[r2SCAN+U] VFeCoO5 [Cmc21]: theoretical band gap = 1.84 eV
[r2SCAN+rVV10] MoZrO5 [C2221]: theoretical band gap = 2.90 eV
[HSE] KYMo2O8 [Pbcn]: theoretical band gap = 4.99 eV
[HSE] AlScCO [R-3m]: theoretical band gap = 1.18 eV